Computed values

Formula	Symmetry	Method	Result
orthorhombic Ga<sub>5</sub>P<sub>3</sub>Te<sub>3</sub>	Pmm2	r²SCAN+rVV10	average phonon frequency of the Ga atoms 171 cm-1; average phonon frequency of the P atoms 306 cm-1; average phonon frequency of the Te atoms 111 cm-1
YCo2Ge2	I4/mmm	DFT-r2SCAN	average phonon frequency of the Y atoms 132 cm-1; average phonon frequency of the Co atoms 209 cm-1; average phonon frequency of the Ge atoms 197 cm-1